Computed values

Task: estimate the r²SCAN result for the (010) Ti2In surface [Cmcm] (14.4-Å-thick slab).
Answer: work function Φ 4.20 eV